First-principles data

finite-field PBEsol run on amorphous Si3N4 surface terminated with 4.3 NH2 and 4.3 NH groups per nm², those unreacted N-H bonds that were held in place (7 per cell) around the step N-H* + HfCl4 → N-HfCl3* + HCl, lateral cell size 1.2 nm² (remark: not checked against measurements; one small patch, and a learned potential made the glass; each bond is taken as a local mode) finished: total IR intensity of their stretching modes before the reaction step (electric field normal to the surface) = 96 km/mol
finite-field PBEsol run on hydroxylated wurtzite ZnO(0001) surface at a bridging OH coverage of 5.6 nm⁻², those unreacted O-H bonds that were held in place (3 per cell) around the step O-H* + HfCl4 → O-HfCl3* + HCl, lateral cell size 1.1 nm² (remark: not checked against measurements; the slab has an unscreened polarization field; an H has crossed to another group in this method; each bond is taken as a local mode) finished: total IR intensity of their stretching modes before the reaction step (electric field normal to the surface) = 5 km/mol
finite-field PBEsol run on hydroxylated α-cristobalite SiO2(101) (single silanols, 4.9 OH/nm²), those unreacted O-H bonds that were held in place (4 per cell) around the step O-HfI3* + H2O → O-HfI2(OH)* + HI (earlier: HfI4 binds at O-H and loses I as HI), lateral cell size 1.6 nm² (remark: not checked against measurements; the product may have lower forms; each bond is taken as a local mode) finished: post-reaction IR intensity summed over their stretching modes, with the field perpendicular to the surface = 218 km/mol